Calculated properties

Crystal  Symmetry  System  Functional  Maximum site-projected spin moment [μB]
monoclinic VMg$_2$Br$_6$  C2/m  2D sheet, 1 layer thick  r2SCAN+D3(BJ)  2.665
tetragonal MnNaRb$_2$F$_6$(100) surface  I4/mmm  8.8 Å thick film  r2SCAN+rVV10  3.428